Calculated properties

PBEsol ΔSCF on r²SCAN geometries run on wurtzite AlN (P63mc), Ca on Al's site next to S on N's site, charge 0, atom: S with 3 Al at 2.18 Å and 1 Ca at 2.47 Å, part of the defect (remark: such values missed their lab check, which had only other elements) finished: S 2p BE shift referenced to the sulfur-on-nitrogen defect with charge +1 = -0.73 eV
r²SCAN ΔSCF run on monoclinic HfO2 (P21/c), S on O's site next to Sr on Hf's site, charge -2, on the O site with 3 Hf at 2.04 to 2.14 Å, atom: S with 4 Hf at 2.39 to 3.17 Å, 7 O at 2.64 to 2.98 Å and 1 Sr at 2.77 Å, part of the defect (remark: such values missed their lab check, which had only other elements) finished: S 2p BE shift referenced to the sulfur-on-oxygen defect with charge 0 = -0.61 eV, initial-state component of the S 2p XPS chemical shift, referenced to sulfur substituting for oxygen in the 0 charge state = -0.59 eV, final-state contribution to the S 2p core-level shift relative to S on the O site in charge state 0 = -0.02 eV
HSE06 ΔSCF on r²SCAN geometries run on 2H-MoS2 (P63/mmc), F on S's site next to Ti on Mo's site, 2H polytype, at the measured lattice, charge -1, atom: S with 1 Ti at 2.39 Å and 2 Mo at 2.41 to 2.42 Å, 2.4 Å from the defect (remark: such values missed their lab check, which had only other elements) finished: ΔBE(S 2p) vs. defect-free bulk = -0.94 eV
HSE06 ΔSCF on HSE06+D3(BJ) geometries run on monolayer MoS2 capped with amorphous HfO2, S atom (bonded to 3 Mo at 2.35 to 2.37 Å; 3.1 Å from the defect's centre; 1.5 Å into the monolayer MoS2 from the other interface) at an S vacancy (charge -2; spin moment 2 μB; 1.5 Å into the monolayer MoS2 from the interface) in a stack (remark: atoms' shifts narrowly missed their lab check; one small model of the interface; the mean of any spin-split line) finished: S 2p core-level shift relative to the same atom in the defect-free structure = -0.92 eV
r²SCAN ΔSCF run on zinc blende ZnS, sodium–hydrogen complex (Na_Zn–H_i), charge 0, atom: S with 1 H at 1.35 Å and 3 Zn at 2.40 Å, 1.4 Å from the defect (remark: such values missed their lab check, which had only other elements) finished: ΔBE(S 2p) vs. defect-free bulk = 1.26 eV, S 2p initial-state CLS vs. defect-free bulk = 0.93 eV, ΔEB(S 2p) due to final-state effects (vs. the pristine host) = 0.33 eV
PBEsol ΔSCF on r²SCAN geometries run on 2H-WS2 (P63/mmc), Mo on W's site next to interstitial H, 2H polytype, at the measured lattice, charge -1, atom: S with 2 W at 2.39 to 2.41 Å and 1 Mo at 2.41 Å, 2.4 Å from the defect (remark: such values missed their lab check, which had only other elements) finished: ΔBE(S 2p) vs. defect-free bulk = -0.57 eV
HSE06 ΔSCF on r²SCAN geometries run on 4H-SiC (P63mc), S on C's site next to S on C's site, 4H polytype, charge 0, on the C site with 4 Si at 1.89 Å and the C site with 4 Si at 1.88 to 1.90 Å, atom: S with 4 Si at 2.17 to 2.54 Å, part of the defect (remark: such values missed their lab check, which had only other elements) finished: S 2p BE shift referenced to the sulfur-on-carbon defect with charge +2 = -1.54 eV